Calculations on V_O–V_O in InGaZnO₄ in P2/m (with its cations ordered, on the O site with 2 Ga + 2 Zn neighbours at a mean 1.99 Å and the O site with 2 Ga + 2 Zn neighbours at a mean 1.99 Å, net spin 1 μB at charge +1 and 0 μB at charge 0, in a metastable form at charge +1) with HISS (remark: one charge is never the lowest (negative U); such barriers missed their lab check, and real ones can be far lower) yield a classical capture barrier from the configuration-coordinate curves (electron capture at charge +1) of 0.00 eV, a Marcus capture barrier (electron capture at charge +1) of 0.00 eV, a classical capture barrier from the configuration-coordinate curves (hole capture at charge 0) of 0.82 eV and a Marcus capture barrier (hole capture at charge 0) of 0.68 eV.

With ωB97M-V//ωB97X-D3(BJ), we obtain for I⁺ fragment ion production via e⁻ + OsI₄ → OsI₃ + I⁺ + 2e⁻ in the gas phase (remark: not checked against measurements; includes a large, rough spin-orbit shift) a thermochemical threshold energy at 0 K of 12.22 eV.